First-principles data

an O vacancy with added Cl near the interface of amorphous HfO2 on amorphous SiO2, 2.7 Å into the amorphous HfO2 from interface 1
functional: TASK
remark: one site in one model; the glass itself may hold the carrier; the same calculation in HSE06 missed its lab check
transition level above valence band of amorphous HfO2 (0/-1): 4.42 eV
transition level above valence band of amorphous HfO2 (-1/-3): 4.51 eV